{"compound": "Sc2InAlN4", "space_group": "I-4m2", "method": "PBEsol+SOC", "effective mass of electrons [m_e]": 0.46}
{"compound": "GeS2", "system": "atomically thin sheet", "method": "PBEsol", "effective mass of electrons [m_e]": 0.29}
{"compound": "Pb2SnTiO6", "space_group": "P4/mmm", "method": "PBE", "remark": "doubtful", "effective mass of electrons [m_e]": 0.76}
{"compound": "Zn6S2Se3Te", "space_group": "P3m1", "system": "+3% shear strain between [0001] and [1-100]", "method": "revPBE+D3(BJ)", "effective mass of electrons [m_e]": 0.13}